r2SCAN+rVV10 with HSE06 band edges gives sodium sulfide (111) deposited on silicon(110), fit 4 a band offset VBM(Na<sub>2</sub>S) − VBM(Si) of -0.306 eV and a band offset CBM(Na<sub>2</sub>S) − CBM(Si) of 2.16 eV.